DFT results

formula; system; theory; remark; initial-state O 1s core-level binding energy shift relative to the O average in the defect-free film [eV]; defect-induced initial-state shift in the O 1s binding energy of the same atom [eV]
amorphous InGaZnO4 generated with a cooling rate of 270 K/ps; "O atom (of a hydroxyl; neighbours Ga at 1.85 Å (which has 4 O), In at 2.21 Å (5 O); H at 0.967 Å; 0.97 Å from the defect) at interstitial H (charge +1; as a hydroxyl; nearest metals Ga at 2.5 Å, In at 2.7 Å, Zn at 3.0 Å, In at 3.2 Å and Ga at 3.6 Å)"; r²SCAN; "not checked against measurements; a learned potential made the glass; without the cell's charged background, about 0.2 eV higher per unit of positive charge; with the core hole its sign may differ"; 1.10; 1.70